diamond cubic silicon (Fd-3m, #227), Si_i-In_Si pair, charge 0, spin 1/2, about Cs symmetry, nucleus: Si with 4 Si at 2.36 to 2.37 Å, 4.72 Å from the atom with the most spin | DFT-HSE06 (remark: probably depends on the cell's size; the isotropic part lacks core polarization) | smallest-magnitude principal value of the ²⁹Si hyperfine tensor: -81.2 MHz | ²⁹Si principal hyperfine coupling constant (intermediate in magnitude): -81.5 MHz | largest-magnitude principal value of the ²⁹Si hyperfine tensor: -87.2 MHz
4H-silicon carbide, v_Si-Cl_C pair, 4H polytype, charge +1, spin 1, on the hexagonal site of Si and the quasi-cubic site of C, about Cs symmetry, nucleus: Si with 4 C at 1.83 to 1.91 Å, 3.18 Å from the atom with the most spin, mean of 2 alike | DFT-HSE06 (remark: the isotropic part lacks core polarization) | smallest-magnitude principal value of the ²⁹Si hyperfine tensor: 9.71 MHz | ²⁹Si principal hyperfine coupling constant (intermediate in magnitude): 10.3 MHz | largest-magnitude principal value of the ²⁹Si hyperfine tensor: 10.5 MHz